Simulation summary

r2SCAN+U run on triclinic V9O17 in P-1, no. 2 finished: average QTAIM atomic volume of V = 7.1 Å³, average QTAIM atomic volume of O = 11.6 Å³
r2SCAN+rVV10 run on orthorhombic C2H3Cl3GaN in Pnma, no. 62 finished: average QTAIM atomic volume of Ga = 10.7 Å³, average QTAIM atomic volume of C = 9.9 Å³, average QTAIM atomic volume of N = 21.2 Å³, average QTAIM atomic volume of H = 5.9 Å³, average QTAIM atomic volume of Cl = 35.5 Å³
r²SCAN run on K2LiInMo3O12 in P21 finished: average QTAIM atomic volume of K = 20.0 Å³, average QTAIM atomic volume of Li = 3.3 Å³, average QTAIM atomic volume of In = 11.4 Å³, average QTAIM atomic volume of Mo = 11.0 Å³, average QTAIM atomic volume of O = 17.8 Å³
r²SCAN run on monoclinic PdAg2F8 in C2/m, no. 12 finished: average QTAIM atomic volume of Ag = 15.2 Å³, average QTAIM atomic volume of Pd = 10.5 Å³, average QTAIM atomic volume of F = 13.4 Å³
r²SCAN run on monoclinic Ag2MgSc8 in C2/m, no. 12 finished: average QTAIM atomic volume of Sc = 17.9 Å³, average QTAIM atomic volume of Mg = 28.2 Å³, average QTAIM atomic volume of Ag = 35.4 Å³
r²SCAN run on rhombohedral Al4Ir2RhTi in R-3m, no. 166 finished: average QTAIM atomic volume of Ti = 10.7 Å³, average QTAIM atomic volume of Rh = 20.5 Å³, average QTAIM atomic volume of Ir = 29.0 Å³, average QTAIM atomic volume of Al = 5.5 Å³
r²SCAN run on Yb2AmNbO6 in Pc finished: average QTAIM atomic volume of Yb = 13.2 Å³, average QTAIM atomic volume of Am = 18.9 Å³, average QTAIM atomic volume of Nb = 9.2 Å³, average QTAIM atomic volume of O = 13.2 Å³
r²SCAN run on cubic In8Mg15Ba6 in Fm-3m, no. 225 finished: average QTAIM atomic volume of Ba = 34.6 Å³, average QTAIM atomic volume of Mg = 19.8 Å³, average QTAIM atomic volume of In = 47.9 Å³
r²SCAN run on Sr2IrZn3Sn4 in P-4m2 finished: average QTAIM atomic volume of Sr = 20.1 Å³, average QTAIM atomic volume of Ir = 27.8 Å³, average QTAIM atomic volume of Zn = 19.3 Å³, average QTAIM atomic volume of Sn = 27.8 Å³
r²SCAN run on orthorhombic RhNi2Ca2Ge2 in Pmma, no. 51 finished: average QTAIM atomic volume of Ca = 14.5 Å³, average QTAIM atomic volume of Ni = 15.8 Å³, average QTAIM atomic volume of Rh = 19.7 Å³, average QTAIM atomic volume of Ge = 24.3 Å³
r2SCAN+rVV10 run on monoclinic Ca3P2 in C2/m, no. 12 finished: average QTAIM atomic volume of Ca = 15.4 Å³, average QTAIM atomic volume of P = 44.2 Å³
r2SCAN+rVV10 run on tetragonal CoK5O2S in P4/mmm, no. 123 finished: average QTAIM atomic volume of K = 22.4 Å³, average QTAIM atomic volume of Co = 34.7 Å³, average QTAIM atomic volume of O = 16.6 Å³, average QTAIM atomic volume of S = 47.7 Å³
r²SCAN run on monoclinic HfSc3Ag3S8 in C2/m, no. 12 finished: average QTAIM atomic volume of Ag = 20.3 Å³, average QTAIM atomic volume of Sc = 10.1 Å³, average QTAIM atomic volume of Hf = 12.1 Å³, average QTAIM atomic volume of S = 26.7 Å³
r²SCAN run on Sc3Pt4Zn4 in Immm finished: average QTAIM atomic volume of Sc = 11.1 Å³, average QTAIM atomic volume of Pt = 25.5 Å³, average QTAIM atomic volume of Zn = 13.7 Å³
r²SCAN run on Y2ScIn9 in P4/mmm finished: average QTAIM atomic volume of Y = 17.2 Å³, average QTAIM atomic volume of Sc = 13.4 Å³, average QTAIM atomic volume of In = 26.6 Å³
r²SCAN run on rhombohedral BiNaS2 in R-3m, no. 166 finished: average QTAIM atomic volume of Na = 9.5 Å³, average QTAIM atomic volume of Bi = 21.7 Å³, average QTAIM atomic volume of S = 32.2 Å³
r²SCAN run on orthorhombic NbMgSc2 in Cmmm, no. 65 finished: average QTAIM atomic volume of Sc = 15.3 Å³, average QTAIM atomic volume of Mg = 26.5 Å³, average QTAIM atomic volume of Nb = 30.7 Å³
r²SCAN run on hexagonal AgMgP in P63/mmc, no. 194 finished: average QTAIM atomic volume of Mg = 6.5 Å³, average QTAIM atomic volume of Ag = 21.4 Å³, average QTAIM atomic volume of P = 26.3 Å³
r²SCAN run on Fe5NiAl6 in Cmmm finished: average QTAIM atomic volume of Fe = 17.0 Å³, average QTAIM atomic volume of Ni = 16.9 Å³, average QTAIM atomic volume of Al = 8.2 Å³
r²SCAN run on monoclinic SnSc6As2Te3 in C2/m, no. 12 finished: average QTAIM atomic volume of Sc = 12.1 Å³, average QTAIM atomic volume of Sn = 36.7 Å³, average QTAIM atomic volume of As = 32.1 Å³, average QTAIM atomic volume of Te = 37.7 Å³
r2SCAN+U run on monoclinic NpBa2CsI8 in P2/m, no. 10 finished: average QTAIM atomic volume of Cs = 41.2 Å³, average QTAIM atomic volume of Ba = 31.2 Å³, average QTAIM atomic volume of Np = 24.0 Å³, average QTAIM atomic volume of I = 59.0 Å³
r²SCAN run on SrCu3S3 in R-3 finished: average QTAIM atomic volume of Sr = 18.1 Å³, average QTAIM atomic volume of Cu = 13.2 Å³, average QTAIM atomic volume of S = 25.2 Å³
r²SCAN run on Mo3Fe8Ru in P3m1 finished: average QTAIM atomic volume of Mo = 15.4 Å³, average QTAIM atomic volume of Fe = 11.4 Å³, average QTAIM atomic volume of Ru = 17.1 Å³
r²SCAN run on beta-Lu2Si2O7 finished: average QTAIM atomic volume of Lu = 12.4 Å³, average QTAIM atomic volume of Si = 2.7 Å³, average QTAIM atomic volume of O = 15.4 Å³